Simulation summary

At the hybrid DFT (HSE06) level, Rh₃V in Pm-3m shows a calculated band gap of 0.00 eV.

According to mBJ, Sn3Pb3Se2Te4 in Pm has a calculated band gap of 0.38 eV.